{"formula": "Sn2TiSi3O12", "sg": "#3", "xc": "SevenNet-0+D3(BJ) (machine-learned potential)", "GH [GPa]": 15.64, "Young's modulus E in the Hill approximation [GPa]": 38.22, "max. Γ phonon freq. (computed cell) [cm⁻¹]": 1024, "mixing enthalpy with respect to P2 TiSiO4 and P2 SnSiO4 [meV atom⁻¹]": -6.787, "Poisson's ratio (Hill)": 0.222, "speed of sound (longitudinal, polycrystalline) [km/s]": 3.569}